{"formula": "La2Pd2O7 (lanthanum palladium oxide)", "sg": "No. 227", "case": "(331) surface plane", "xc": "r2SCAN meta-GGA", "remark": "may be polar", "surface formation energy [J/m²]": 1.28}
{"formula": "Na2TeO3", "sg": "P21/c", "case": "(100) surface", "xc": "r2SCAN meta-GGA", "surface formation energy [J/m²]": 0.24}